crystal & symmetry & functional & Re(ε) at 633 nm & dielectric loss factor ε″ at 633 nm wavelength \\
\hline
hexagonal DyCo4B & P6/mmm & DFT (r2SCAN) & -6.0 & 23 \\